Simulation summary

CoPtNi2Si4 (P21/m) by DFT (PBEsol) → closest atom–atom distance 2.259 Å
fergusonite YNbO4 (C2/c) by r2SCAN meta-GGA → closest atom–atom distance 1.854 Å
Ag5Li2 (C2/m) by DFT (PBE) → closest atom–atom distance 2.793 Å
Al2In3As4Sb (Cm) by DFT (PBEsol) → closest atom–atom distance 2.459 Å